Calculated properties

## Ti3PtS6Se2 [P3m1]
r2SCAN+D3(BJ) results
volumetric mass density: 4.713 g/cm³
average nearest-neighbour interatomic distance: 2.434 Å
lattice parameter along the a axis: 3.477 Å
unit-cell parameter c: 23.19 Å
mean bond length between the Ti site and its 6 nearest neighbours: 2.451 Å

## Ba2ZnN2 [I4/mmm]
GGA-PBEsol results
ΔHf: -0.53 eV atom⁻¹

## La3SnC2 [I4/mmm]
MACE-MPA-0 (machine-learned potential) results
softest optical mode frequency at q = 0 (negative if unstable): 26.55 1/cm

## In5Ga3P8 [C2/m]
r²SCAN results
mean bond length between the P site and its 6 nearest neighbours: 2.683 Å

## AgAu [Pmma]
r²SCAN results
ΔHf: -0.07 eV atom⁻¹
experimental value: Ag0.5Au0.5 (alloy, Fm-3m): formation enthalpy -0.95 kcal/mol (solid solution)

## ordered CuIn0.5Al0.5Se2 [C2]
r2SCAN0 results
calculated band-gap energy: 2.43 eV

## ordered In0.8Ga0.2P [R-3m]
GGA-PBEsol results
remark: doubtful
DOS near EF (about ±0.2 eV): 0.471 states/eV per atom

## Ta2Mo9 [C2/m], shear strain of +0.75% between the [001] and [010] directions
GGA-PBEsol results
DOS near EF (about ±0.4 eV): 0.524 states/eV per atom
energy relative to the unstrained structure: 0.302 meV atom⁻¹
shear stress σs: 0.801 GPa

## TiMo3S2Te6 [P3m1]
r2SCAN+rVV10 results
DOS near EF (about ±0.4 eV): 0.263 states/eV per atom

## CoNi5Al2 [I4/mmm], using the Ni5PtAl2 cell parameters
GGA-PBEsol results
DOS near EF (about ±0.2 eV): 1.015 states/eV per atom
degree of spin polarisation around EF: -67.12 %
maximum site-projected spin moment: 1.260 μ_B

## Be3HgS4 [P-43m]
PBE0 results
Poisson's ratio (Hill): 0.287
speed of sound (longitudinal, polycrystalline): 5.746 km s⁻¹
polycrystalline shear wave velocity: 3.139 km s⁻¹
Debye temperature ΘD from the average sound velocity: 406.1 K

## Na2AuGaF6 [C2/m], biaxially strained by -1% in the (100) plane
r²SCAN results
energy relative to the unstrained structure: 0.898 meV atom⁻¹
mean biaxial stress (tension positive): -0.649 GPa